1. Bi2LaRh2 (space group P21/m): r2SCAN average Bader charge of La 1.58 e, average Bader charge of Rh -0.79 e, average Bader charge of Bi 0.00 e